First-principles data

Within r2SCAN+rVV10 shifted to the HSE06 gap, FrTlS4 (P1) is found to have a refractive index at 589 nm for light polarized at 32° to b of 2.43, a refractive index at 589 nm for light polarized at 44° to a of 2.76 and a refractive index at 589 nm for light polarized at 53° to a of 2.94.
Within r2SCAN+rVV10 shifted to the HSE06 gap, C$_{9}$H$_{14}$Br$_{2}$N$_{4}$ (P2$_{1}$/m) is found to have a refractive index at 589 nm for light polarized at 21° to a of 1.70, an index of refraction for b-polarized light (589 nm) of 1.76 and a n (λ = 589 nm, E at 16° to c) of 1.82.
Within r2SCAN+rVV10 shifted to the HSE06 gap, Fr$_{2}$PdSe$_{2}$ (Immm) is found to have a RI at 589 nm (along a) of 3.25, an index of refraction for b-polarized light (589 nm) of 2.64 and a refractive index along the c axis at 589 nm of 2.25.
Within r2SCAN shifted to the HSE06 gap, Al$_{2}$CS (P$\bar{4}$m2) is found to have an ordinary index n$_{o}$ at 589 nm (E ⊥ c) of 2.56 and a refractive index along the c axis at 589 nm of 2.60.
Within r2SCAN shifted to the HSE06 gap, alpha-RbN3 (I4/mcm) is found to have an ordinary index n$_{o}$ at 589 nm (E ⊥ c) of 1.87 and a refractive index along the c axis at 589 nm of 1.47.
AgPtH$_{2}$Cl$_{8}$ (C2/m) was studied in r2SCAN+rVV10 shifted to the HSE06 gap, where its refractive index along the c axis at 589 nm equals 0.38, its RI at 589 nm (along a) equals 1.98 and its index of refraction for b-polarized light (589 nm) equals 2.13.
LiGa(SeO4)2 (C2/m) was studied in r2SCAN shifted to the HSE06 gap, where its refractive index at 589 nm for light polarized at 19° to a equals 1.78, its index of refraction for b-polarized light (589 nm) equals 1.79 and its n (λ = 589 nm, E at 21° to c) equals 1.82.
Within r2SCAN+rVV10 shifted to the HSE06 gap, InNbOCl$_{4}$ (C2) is found to have a n(589 nm) for E ⊥ bc of 2.30, an index of refraction for b-polarized light (589 nm) of 2.64 and a refractive index along the c axis at 589 nm of 3.58.
Within r2SCAN+rVV10 shifted to the HSE06 gap, K$_{3}$SmTm$_{2}$S$_{6}$ (C2/m) is found to have a refractive index n for 589 nm light polarised normal to (001) of 2.17, an index of refraction for b-polarized light (589 nm) of 2.30 and a RI at 589 nm (along a) of 2.30.
Within r2SCAN+rVV10 shifted to the HSE06 gap, C$_{12}$H$_{22}$ClNO$_{4}$ (P2$_{1}$) is found to have a refractive index (589 nm, nearly ⊥ ab plane) of 1.59, an index of refraction for b-polarized light (589 nm) of 1.62 and a refractive index at 589 nm for light polarized at 4° to a of 1.63.
Within r2SCAN shifted to the HSE06 gap, Li$_{4}$TaN$_{3}$ (Ibca) is found to have a RI at 589 nm (along a) of 2.24, an index of refraction for b-polarized light (589 nm) of 2.30 and a refractive index along the c axis at 589 nm of 2.37.
Within r2SCAN shifted to the HSE06 gap, Ba$_{2}$YBiO$_{6}$ (C2/m) is found to have an index of refraction for b-polarized light (589 nm) of 2.06, a n(589 nm) for E ⊥ bc of 2.06 and a refractive index along the c axis at 589 nm of 2.07.